Calculated properties

Formula, Space group, System, Functional, Remark, Result
α-Al2O3, R-3c, "C on O's site next to interstitial Cu, in its lowest form at each charge", DFT-HSE06, the spin is unsure; the supercell may bias an open shell's anisotropy; not checked against measurements, "rate of change of the formation energy with equibiaxial tensile strain in (001), charge +1, Fermi level at the top of the valence band -127 meV/%; strain sensitivity of the defect formation energy under [100] uniaxial tensile stress, signed minimum over orientations (q = +1, Fermi level at VBM) -54 meV/%; max ∂E_form/∂ε for [100] uniaxial stress, tension positive, maximum taken over orientations, charge state q = +1, εF = VBM -34 meV/%"
baddeleyite-type hafnium(IV) oxide, -, "(Mg_Hf + W_Hf) complex, lowest-energy configuration for each charge state", DD-r2SCAN, the supercell may bias an open shell's anisotropy; not checked against measurements, "rate of change of the formation energy with equibiaxial tensile strain in (001), charge -2, Fermi level at the top of the valence band 3 meV/%; formation energy strain slope, uniaxial tension ∥ [100], q = -2, EF − E_VBM = 0 -86 meV/%"
β-gallium sesquioxide, -, "(Li_Ga + Zn_Ga) complex, lowest-energy configuration for each charge state", DFT-r2SCAN, the pair may not be bound; the supercell may bias an open shell's anisotropy; not checked against measurements, "rate of change of the formation energy with equibiaxial tensile strain in (001), charge -2, Fermi level at the top of the valence band -109 meV/%; formation energy strain slope, uniaxial tension ∥ [100], q = -2, EF − E_VBM = 0 -34 meV/%"